Relaxed structures from a DFT study of randomly placed Ag atoms on Al sites in NiAl (Pm-3m); 2.8 per 100 lattice sites, or 6% of the Al sites

They can include metastable forms, forms that only their symmetry keeps from distorting, and reference structures, such as a clean host or a free molecule. Many lattices were held, and may come from another functional. Learned potentials proposed many of the starting structures, and made any amorphous part.

A periodic cell (6 Ag, 100 Al and 106 Ni atoms), relaxed in PBEsol with the lattice free:
212
Lattice="0.0049 -11.466 5.7399 2.8679 -5.7297 -11.4709 14.3581 2.8624 2.8739" pbc="T T T"
Al 4.291 -7.148 -9.988
Ni 2.767 -8.681 -8.707
Ni 5.808 -8.69 -8.674
Ni 8.552 -5.78 -8.657
Ni 11.557 -5.802 -8.68
Ni 2.772 -5.632 -8.67
Ni 5.811 -5.624 -8.662
Al 4.284 -12.898 -7.194
Al 7.194 -10.059 -7.158
Al 4.258 -10.01 -7.219
Ag 4.288 -7.164 -7.245
Al 12.92 -7.184 -7.171
Al 10.068 -7.115 -7.199
Al 4.295 -4.315 -7.19
Al 7.224 -4.27 -7.179
Ag 10.083 -4.269 -7.194
Al 12.878 -4.301 -7.168
Al 15.768 -4.292 -7.171
Al 7.116 -7.17 -7.147
Ni 8.716 -8.593 -5.875
Ni 5.658 -11.499 -5.824
Ni 8.708 -11.521 -5.843
Ni 5.675 -8.715 -5.81
Ni 2.919 -2.81 -5.789
Ni 2.863 -14.307 -5.735
Ni 5.743 -14.291 -5.747
Ni 2.863 -11.459 -5.741
Ni 11.485 -11.453 -5.747
Ni 2.828 -8.654 -5.663
Ni 11.474 -8.608 -5.735
Ni 14.341 -8.622 -5.737
Ni 11.545 -5.809 -5.669
Ni 2.872 -5.731 -5.711
Ni 8.595 -5.746 -5.749
Ni 14.35 -5.743 -5.745
Ni 5.726 -5.601 -5.734
Ni 5.733 -2.883 -5.719
Ni 14.361 -2.867 -5.725
Ni 8.542 -2.832 -5.653
Ni 11.586 -2.8 -5.659
Al 4.303 -15.728 -4.302
Al 7.184 -15.718 -4.314
Al 4.296 -12.89 -4.302
Al 10.067 -12.876 -4.302
Al 12.953 -12.856 -4.299
Al 7.162 -12.795 -4.303
Al 4.333 -10.057 -4.282
Ag 7.213 -10.059 -4.273
Al 10.008 -10.04 -4.302
Al 12.907 -10.032 -4.299
Al 15.785 -10.028 -4.3
Al 4.355 -7.18 -4.329
Ag 7.152 -7.224 -4.262
Al 10.006 -7.183 -4.293
Al 12.929 -7.189 -4.288
Al 15.779 -7.178 -4.304
Ag 1.399 -4.259 -4.255
Al 4.244 -4.277 -4.27
Al 7.17 -4.338 -4.268
Al 10.069 -4.3 -4.342
Al 12.937 -4.325 -4.302
Al 15.842 -4.316 -4.311
Al 10.081 -1.455 -4.295
Al 12.949 -1.419 -4.275
Al 15.779 -1.418 -4.243
Ni 2.857 -14.322 -2.857
Ni 5.747 -14.301 -2.867
Ni 11.578 -14.255 -2.941
Ni 8.557 -14.236 -2.938
Ni 2.858 -11.472 -2.859
Ni 11.494 -11.461 -2.851
Ni 14.354 -11.442 -2.854
Ni 2.869 -8.608 -2.863
Ni 11.485 -8.616 -2.862
Ni 14.35 -8.603 -2.866
Ni 11.491 -5.744 -2.874
Ni 14.383 -5.74 -2.863
Ni 14.337 -2.95 -2.921
Ni 8.62 -2.877 -2.862
Ni 11.528 -2.875 -2.859
Ni 14.349 -14.323 -2.846
Ni 17.221 -14.307 -2.834
Ni 5.66 -11.527 -2.769
Ni 2.923 -5.805 -2.804
Ni 5.66 -5.662 -2.795
Ni 8.687 -5.668 -2.811
Ni 5.73 -2.864 -2.837
Ni 2.916 -2.781 -2.755
Ni 8.716 -11.531 -2.747
Ni 5.613 -8.64 -2.729
Ni 8.747 -8.626 -2.717
Al 7.18 -7.173 -1.47
Al 1.419 -4.298 -1.466
Al 10.081 -12.97 -1.401
Al 4.299 -12.906 -1.409
Al 7.178 -12.901 -1.404
Al 12.94 -12.885 -1.42
Al 15.769 -12.863 -1.433
Al 4.269 -10.061 -1.383
Al 7.184 -10.054 -1.443
Al 10.09 -10.058 -1.383
Al 1.431 -10.041 -1.422
Al 12.93 -10.028 -1.423
Al 15.792 -10.023 -1.425
Al 1.433 -7.19 -1.418
Al 4.296 -7.178 -1.391
Al 10.078 -7.16 -1.409
Al 12.929 -7.169 -1.435
Al 15.791 -7.178 -1.418
Al 4.287 -4.283 -1.397
Al 7.181 -4.288 -1.429
Al 10.082 -4.29 -1.433
Al 12.937 -4.322 -1.434
Al 15.798 -4.273 -1.411
Al 1.42 -1.406 -1.392
Al 4.308 -1.412 -1.393
Al 7.188 -1.385 -1.429
Al 10.084 -1.448 -1.435
Al 12.985 -1.435 -1.419
Ni 2.84 -11.48 0.032
Ni 5.751 -11.473 0.029
Ni 8.626 -11.486 0.027
Ni 11.51 -11.475 0.014
Ni 14.361 -11.445 0.017
Ni 2.842 -8.623 0.023
Ni 5.757 -8.62 0.009
Ni 8.614 -8.618 0.01
Ni 11.514 -8.602 0.013
Ni 14.365 -8.587 0.003
Ni 2.845 -5.74 0.002
Ni 5.76 -5.728 -0.001
Ni 8.618 -5.723 -0.017
Ni 11.502 -5.745 -0.003
Ni 14.37 -5.749 0.011
Ni 2.841 -2.868 0.02
Ni 5.763 -2.857 0.009
Ni 8.627 -2.864 -0.018
Ni 11.517 -2.88 -0.012
Ni 2.859 0.031 0.017
Ni 11.499 0.001 -0.006
Ni 14.298 -2.957 0.086
Ni 8.699 -0.066 0.056
Ni 5.691 -0.045 0.071
Ni 14.27 0.092 0.111
Al 4.29 -12.909 1.448
Al 4.296 -10.045 1.44
Al 10.074 -10.042 1.439
Al 12.914 -10.011 1.436
Al 15.787 -10.022 1.448
Al 1.424 -7.178 1.434
Al 4.291 -7.162 1.413
Al 7.191 -7.167 1.407
Al 10.075 -7.155 1.411
Al 12.931 -7.172 1.446
Al 1.418 -4.312 1.412
Al 4.325 -4.319 1.416
Al 7.191 -4.297 1.422
Al 10.062 -4.306 1.417
Al 10.091 -1.468 1.424
Al 4.284 -1.448 1.437
Al 7.187 -1.441 1.429
Al 12.915 -1.439 1.448
Al 10.072 1.433 1.43
Al 1.424 -12.937 1.467
Al 7.17 -12.909 1.463
Al 1.426 -10.047 1.459
Al 7.193 -10.045 1.485
Al 12.915 -4.333 1.452
Al 12.893 1.463 1.47
Ni 5.68 -11.529 2.818
Ni 8.709 -11.542 2.819
Ni 14.288 -11.377 2.819
Ni 5.681 -8.543 2.782
Ni 8.699 -8.533 2.786
Ni 2.86 -5.735 2.845
Ni 5.762 -5.748 2.841
Ni 8.631 -5.734 2.842
Ni 8.628 -2.88 2.85
Ni 2.864 -11.46 2.9
Ni 11.506 -11.463 2.897
Ni 2.873 -8.608 2.869
Ni 11.487 -8.592 2.879
Ni 14.354 -8.602 2.895
Ni 14.355 -5.763 2.889
Ni 11.493 -5.736 2.868
Ni 5.745 -2.873 2.861
Ni 11.487 -2.892 2.867
Ni 14.353 -2.885 2.865
Ni 11.472 0 2.879
Ni 14.344 0.004 2.881
Al 1.437 -10.017 4.318
Al 4.355 -10.019 4.309
Ag 7.194 -10.023 4.303
Al 10.02 -10.029 4.306
Al 12.912 -10.015 4.325
Al 4.306 -7.159 4.279
Al 7.207 -7.23 4.272
Al 10.061 -7.154 4.297
Al 12.919 -7.167 4.318
Al 7.209 -4.313 4.261
Al 10.05 -4.307 4.294
Al 12.92 -4.315 4.303
Al 12.889 -1.467 4.277
Ni 11.485 -8.585 5.734
Ni 11.485 -5.722 5.735
Ni 14.353 -5.739 5.745
Ni 14.34 -2.878 5.717
Ni 14.353 -8.592 5.768
Ni 5.685 -8.512 5.802
Ni 8.698 -8.533 5.804
Al 7.196 -10.022 7.17
Al 12.919 -7.155 7.185

A periodic cell (6 Ag, 100 Al and 106 Ni atoms), relaxed in PBEsol with the lattice free:
212
Lattice="-2.8592 5.734 -11.4518 2.8649 -11.4717 -5.7293 -14.3346 -2.8737 0.0065" pbc="T T T"
Al -12.938 -7.178 -15.756
Al -10.055 -7.18 -15.767
Al -7.16 -4.298 -15.764
Al -4.231 -4.293 -15.763
Ag -1.419 -4.299 -15.753
Al -7.17 -7.189 -15.7
Al -4.297 -7.21 -15.744
Ni -8.698 -8.684 -14.388
Ni -8.675 -5.678 -14.402
Ni -5.661 -5.678 -14.393
Ni -11.459 -8.617 -14.324
Ni -2.918 -5.845 -14.268
Ni 0.076 -5.817 -14.266
Ni -14.238 -5.656 -14.275
Ni -11.456 -5.748 -14.331
Ni -14.317 -2.873 -14.319
Ni -11.453 -2.856 -14.317
Ni -8.591 -2.872 -14.326
Ni -5.733 -2.863 -14.348
Ni -2.92 -2.762 -14.295
Al -1.412 -4.279 -12.986
Al -12.88 -10.059 -12.871
Al -10.049 -10.1 -12.876
Al -12.862 -7.166 -12.905
Al -9.988 -7.185 -12.893
Ag -7.172 -7.188 -12.911
Al -12.867 -4.295 -12.878
Al -10.03 -4.301 -12.894
Al -7.179 -4.332 -12.919
Al -4.298 -4.266 -12.929
Al -15.757 -1.459 -12.879
Al -12.894 -1.451 -12.88
Al -10.026 -1.445 -12.887
Al -7.162 -1.447 -12.893
Al -4.309 -1.423 -12.889
Al -1.415 -1.425 -12.9
Al -7.165 1.425 -12.876
Al -4.295 1.415 -12.884
Al -4.348 -7.199 -12.843
Al -1.419 -7.194 -12.842
Ni -2.871 -8.744 -11.576
Ni -2.851 -5.615 -11.598
Ni -5.713 -8.76 -11.465
Ni 0.073 -8.697 -11.513
Ni -11.438 -5.753 -11.465
Ni -14.321 -5.747 -11.476
Ni -5.736 -5.596 -11.475
Ni 0.055 -5.649 -11.533
Ni -14.32 -2.884 -11.451
Ni -11.473 -2.869 -11.46
Ni -8.592 -2.865 -11.468
Ni -5.744 -2.865 -11.463
Ni -2.841 -2.871 -11.49
Ni -14.322 -0.036 -11.454
Ni -11.478 -0.024 -11.465
Ni -8.593 -0.025 -11.464
Ni -5.73 -0.023 -11.46
Ni -2.852 -0.013 -11.472
Ni -2.86 2.846 -11.454
Ni -14.344 2.867 -11.47
Ni -11.474 2.866 -11.461
Ni -8.669 -8.663 -11.381
Ni -11.46 -8.605 -11.444
Ni -8.641 -5.69 -11.398
Ni -8.606 2.854 -11.449
Ni -5.713 2.852 -11.446
Al -7.108 -7.167 -10.069
Al -4.275 -1.454 -10.053
Al -1.437 -1.466 -10.052
Al -12.919 1.411 -10.054
Al -10.042 1.435 -10.056
Al -12.973 -10.019 -9.995
Al -10.059 -10.035 -9.981
Al -7.181 -10.031 -9.974
Al -4.291 -10.021 -9.991
Al -12.888 -7.152 -10.026
Al -10.03 -7.162 -10.007
Ag -4.269 -7.161 -10.019
Ag -1.438 -7.171 -10.023
Al -12.891 -4.323 -10.032
Al -10.037 -4.313 -10.035
Al -7.174 -4.282 -10.024
Al -4.271 -4.333 -10.038
Al -1.425 -4.329 -10.041
Al -12.9 -1.457 -9.978
Al -10.043 -1.443 -10.046
Al -7.168 -1.44 -9.988
Al -15.76 1.417 -10.035
Al -7.147 1.402 -10.041
Al -4.27 1.431 -10.038
Al -1.431 1.412 -10.032
Al -4.282 4.316 -10.009
Ni -14.394 -2.965 -8.657
Ni -5.662 -2.912 -8.667
Ni -14.382 0.038 -8.665
Ni -11.418 0.042 -8.652
Ni -8.685 0.032 -8.66
Ni -5.639 0.024 -8.678
Ni -11.486 -11.47 -8.571
Ni -8.629 -11.486 -8.573
Ni -5.732 -11.485 -8.563
Ni -11.48 -8.572 -8.581
Ni -8.591 -8.568 -8.583
Ni -14.333 -5.73 -8.591
Ni -11.467 -5.725 -8.574
Ni -8.574 -5.728 -8.588
Ni -11.411 -2.932 -8.646
Ni -8.675 -2.903 -8.645
Ni -2.868 -2.867 -8.597
Ni -2.85 -0.032 -8.595
Ni -8.524 2.77 -8.643
Ni -5.717 2.842 -8.584
Ni -2.846 2.854 -8.589
Ni -2.865 -8.723 -8.456
Ni 0.066 -8.681 -8.496
Ni -5.792 -8.65 -8.52
Ni -5.801 -5.654 -8.528
Ni -2.855 -5.598 -8.468
Ni 0.06 -5.628 -8.531
Al -10.045 -12.91 -7.163
Al -12.898 -10.012 -7.151
Al -10.024 -10.001 -7.171
Al -4.302 -7.152 -7.196
Al -10.028 -7.148 -7.152
Al -7.166 -7.146 -7.153
Al -1.437 -7.141 -7.209
Al -7.16 1.321 -7.178
Al -4.262 1.395 -7.176
Al -1.363 1.404 -7.162
Al -10.059 1.458 -7.167
Al -4.316 -10.059 -7.122
Al -1.425 -10.067 -7.118
Al -7.184 -10.045 -7.142
Al 1.446 -10.049 -7.078
Al -12.888 -7.136 -7.133
Al -12.903 -4.263 -7.143
Al -10.031 -4.307 -7.147
Al -4.312 -4.269 -7.131
Al -1.422 -4.26 -7.128
Al -7.176 -4.222 -7.14
Ag -12.915 -1.451 -7.136
Al -10.052 -1.434 -7.143
Ag -7.162 -1.427 -7.148
Al -4.333 -1.438 -7.15
Al -1.441 -1.447 -7.149
Ni -0.052 -11.57 -5.761
Ni -11.393 -11.386 -5.788
Ni -0.066 -8.505 -5.779
Ni -8.619 -11.475 -5.738
Ni -5.741 -11.488 -5.721
Ni -2.869 -11.495 -5.699
Ni -11.459 -8.586 -5.716
Ni -8.596 -8.575 -5.73
Ni -5.732 -8.579 -5.737
Ni -2.868 -8.588 -5.729
Ni -11.469 -5.736 -5.715
Ni -8.59 -5.721 -5.723
Ni -5.743 -5.716 -5.727
Ni -2.876 -5.724 -5.73
Ni 0.005 -5.716 -5.721
Ni 0 -2.862 -5.705
Ni -2.877 -2.846 -5.701
Ni -2.854 -0.014 -5.707
Ni -14.396 -2.961 -5.623
Ni -11.41 -2.937 -5.638
Ni -8.671 -2.91 -5.644
Ni -5.672 -2.903 -5.627
Ni -8.685 0.04 -5.643
Ni -5.643 0.042 -5.629
Ni -14.405 0.064 -5.617
Ni -11.425 0.054 -5.642
Al -10.012 -10.017 -4.303
Al -7.184 -10.016 -4.321
Al -12.895 -7.178 -4.286
Al -10.025 -7.162 -4.292
Al -7.164 -7.158 -4.295
Al -4.309 -7.16 -4.309
Al 1.446 -7.19 -4.308
Al -1.451 -7.14 -4.311
Al -12.899 -4.326 -4.263
Al -10.032 -4.329 -4.251
Al -7.169 -4.301 -4.271
Al -4.297 -4.309 -4.269
Al -1.442 -4.301 -4.291
Al -1.445 -1.457 -4.252
Al -12.913 -1.446 -4.314
Al -10.047 -1.437 -4.255
Al -7.172 -1.425 -4.312
Al -4.285 -1.427 -4.252
Al -1.432 1.417 -4.259
Al -4.276 1.478 -4.261
Ni -5.739 -5.746 -2.852
Ni -2.883 -5.734 -2.868
Ni 0.005 -5.731 -2.88
Ni 0.002 -2.904 -2.854
Ni -11.464 -5.765 -2.843
Ni -8.597 -5.746 -2.843
Ni -14.332 -2.883 -2.836
Ni -11.482 -2.873 -2.848
Ni -8.595 -2.863 -2.837
Ni -5.743 -2.857 -2.842
Ni -2.864 -2.879 -2.843
Ni -5.738 -0.003 -2.843
Ni -2.855 -0.005 -2.821
Al -12.889 -4.342 -1.437
Al -10.04 -4.31 -1.428
Al -7.171 -4.312 -1.426
Al -4.312 -1.458 -1.423
Al -1.427 -1.46 -1.426
Al -10.046 -1.437 -1.426
Al -7.168 -1.437 -1.413
Ni -14.268 -2.958 -0.058

A periodic cell (6 Ag, 100 Al and 106 Ni atoms), relaxed in PBEsol with the lattice free:
212
Lattice="0.0044 -5.7285 11.4355 -8.6324 8.5972 5.7166 -11.5057 -8.5906 -2.8622" pbc="T T T"
Al -10.099 -7.17 -1.412
Al -12.944 -7.148 -1.411
Ni -11.535 -8.599 0.026
Ni -14.381 -5.707 0.006
Ni -11.521 -5.719 0.012
Ni -0.014 -0.002 0.025
Ni -8.691 -5.804 0.053
Ni -8.697 -2.781 0.068
Ni -5.662 -2.782 0.058
Al -10.071 -7.162 1.426
Al -12.962 -7.146 1.434
Al -15.833 -4.272 1.422
Al -12.955 -4.286 1.431
Al -10.074 -4.297 1.432
Al -7.182 -4.292 1.362
Al -4.292 -4.306 1.427
Al -12.944 -1.435 1.428
Al -10.088 -1.417 1.449
Al -7.184 -1.421 1.426
Al -4.282 -1.412 1.447
Al -4.308 1.444 1.441
Al -1.435 -1.434 1.455
Ni -11.458 -8.515 2.797
Ni -8.601 -5.728 2.824
Ni -5.756 -5.735 2.826
Ni -8.62 -2.86 2.834
Ni -5.744 -2.865 2.815
Ni -17.272 -2.841 2.847
Ni -14.403 -2.846 2.833
Ni -5.747 0.009 2.841
Ni -8.652 2.878 2.846
Ni -8.612 -8.594 2.851
Ni -14.398 -5.717 2.856
Ni -11.531 -5.731 2.854
Ni -11.508 -2.867 2.854
Ni -2.859 -2.872 2.865
Ni -17.34 -0.05 2.932
Ni -14.323 -0.053 2.917
Ni -11.499 -0.008 2.859
Ni -8.635 0 2.856
Ni -2.874 0.005 2.879
Ni -5.765 2.887 2.859
Al -10.062 -4.276 4.244
Al -7.164 -4.307 4.235
Al -4.307 -4.311 4.236
Al -15.819 1.478 4.24
Ag -12.955 -10.029 4.269
Al -10.128 -10.032 4.252
Al -12.964 -7.193 4.323
Al -7.185 -7.166 4.313
Al -10.05 -7.143 4.255
Al -15.846 -4.265 4.266
Al -12.972 -4.304 4.264
Al -18.722 -1.438 4.31
Al -15.823 -1.428 4.289
Al -12.942 -1.449 4.289
Al -10.056 -1.443 4.328
Al -7.171 -1.437 4.258
Al -4.325 -1.436 4.272
Al -1.448 -1.435 4.343
Al -12.929 1.436 4.28
Al -10.061 1.434 4.279
Al -7.182 1.455 4.264
Al -4.341 1.459 4.273
Al -12.934 4.304 4.319
Al -10.075 4.302 4.288
Al -7.215 4.312 4.285
Ni -14.471 -5.669 5.639
Ni -11.439 -5.669 5.644
Ni -8.679 -5.662 5.63
Ni -5.682 -5.684 5.623
Ni -8.522 -2.935 5.635
Ni -2.954 -2.941 5.637
Ni -8.538 0.054 5.636
Ni -14.547 -8.591 5.706
Ni -11.383 -8.556 5.702
Ni -8.684 -8.649 5.657
Ni -14.386 -2.867 5.73
Ni -11.585 -2.934 5.658
Ni -5.749 -2.88 5.705
Ni -17.259 -2.848 5.72
Ni -17.245 0.005 5.708
Ni -14.383 -0.005 5.711
Ni -11.553 0.043 5.651
Ni -5.761 -0.014 5.703
Ni -2.968 0.074 5.659
Ni -11.481 2.854 5.726
Ni -8.635 2.863 5.716
Ni -5.772 2.898 5.7
Ni -11.485 5.728 5.741
Ni -8.651 5.724 5.733
Ni -11.462 -11.521 5.785
Ni -14.312 2.793 5.773
Al -12.95 -9.972 7.094
Al -10.089 -10.021 7.142
Ag -12.963 -7.134 7.149
Al -10.065 -7.118 7.141
Ag -7.184 -7.149 7.144
Al -4.326 -7.143 7.13
Al -12.959 -4.35 7.142
Al -7.169 -4.365 7.141
Al -4.313 -4.308 7.146
Al -10.049 -4.236 7.136
Al -1.443 -4.248 7.14
Al -4.301 -1.458 7.125
Al -18.695 -1.424 7.141
Al -15.817 -1.433 7.144
Al -12.905 -1.442 7.141
Ag -10.036 -1.448 7.138
Al -7.213 -1.449 7.138
Al -15.814 1.421 7.138
Al -12.927 1.414 7.149
Al -10.042 1.369 7.137
Al -7.174 1.439 7.134
Al -4.356 1.448 7.128
Al -7.197 4.306 7.146
Al -15.803 -7.145 7.159
Al -15.834 -4.284 7.151
Al -10.058 4.285 7.152
Ni -11.521 -11.447 8.575
Ni -8.767 -11.448 8.588
Ni -14.441 -8.666 8.627
Ni -11.463 -8.643 8.631
Ni -8.767 -8.58 8.58
Ni -5.588 -8.587 8.587
Ni -17.251 -5.726 8.585
Ni -2.853 -5.713 8.573
Ni -11.432 -5.644 8.627
Ni -17.261 -2.86 8.583
Ni -14.393 -2.868 8.576
Ni -11.575 -2.925 8.619
Ni -8.522 -2.942 8.637
Ni -5.755 -2.887 8.571
Ni -2.939 -2.917 8.646
Ni -14.388 -0.01 8.565
Ni -11.553 0.05 8.621
Ni -5.757 -0.014 8.569
Ni -8.525 0.054 8.637
Ni -11.476 2.841 8.552
Ni -8.616 2.852 8.562
Ni -5.757 2.88 8.575
Ni -8.638 5.728 8.589
Ni -8.689 -5.677 8.65
Ni -5.674 -5.694 8.665
Ni -14.473 -5.647 8.653
Al -12.937 -7.16 9.943
Al -10.049 -1.434 9.948
Al -12.941 -10.02 10.011
Al -10.049 -10.026 10.047
Ag -7.18 -10.014 10.025
Al -15.83 -7.168 10.011
Al -7.182 -7.202 9.974
Al -10.087 -7.142 10.028
Al -4.263 -7.142 10.029
Al -18.703 -4.296 10.001
Al -12.954 -4.29 10.021
Al -10.061 -4.272 10.035
Al -7.168 -4.318 10.039
Al -4.303 -4.295 10.048
Al -1.433 -4.294 10.022
Al -15.825 -1.426 9.999
Al -12.924 -1.428 9.988
Al -7.172 -1.441 10.02
Al -4.34 -1.449 10.02
Al -12.941 1.438 9.991
Al -10.051 1.436 9.996
Al -7.163 1.447 10.019
Al -10.066 4.28 9.991
Al -7.176 4.284 9.993
Al -15.84 -4.276 10.079
Ni -14.378 -8.578 11.433
Ni -11.514 -8.587 11.441
Ni -17.342 -5.798 11.376
Ni -14.31 -5.798 11.374
Ni -5.742 -5.73 11.45
Ni -11.487 -2.854 11.432
Ni -8.631 -2.857 11.442
Ni -2.854 -2.852 11.443
Ni -17.325 -2.782 11.382
Ni -14.328 -2.773 11.402
Ni -14.331 -0.054 11.381
Ni -11.48 0.019 11.414
Ni -8.63 0.006 11.423
Ni -5.753 -0.002 11.446
Ni -11.501 2.868 11.429
Ni -8.637 2.876 11.433
Ni -8.57 5.656 11.356
Ni -11.523 -5.723 11.451
Ni -8.625 -5.737 11.453
Ni -2.84 -5.713 11.47
Ni -5.76 -2.868 11.469
Al -12.897 -1.411 12.85
Al -10.066 -1.417 12.85
Al -15.831 -7.105 12.862
Al -18.668 -4.313 12.868
Ag -15.825 -4.295 12.863
Al -12.967 -4.299 12.854
Al -10.07 -4.295 12.865
Al -7.195 -4.29 12.872
Al -15.822 -1.414 12.915
Al -7.201 -1.42 12.87
Al -4.328 -1.435 12.885
Al -7.216 1.423 12.854
Al -10.069 1.452 12.856
Ni -11.486 -2.859 14.283
Ni -14.229 -2.838 14.289
Ni -11.483 0.027 14.289
Ni -8.658 0.011 14.29
Ni -5.77 0.013 14.308
Ni -8.646 2.881 14.293
Al -10.065 1.445 15.736
Al -7.22 1.431 15.733
